DFT results

[DFT-HSE06] tetragonal YZrZnCd (space group I4/mmm): V/N = 22.3 Å³/atom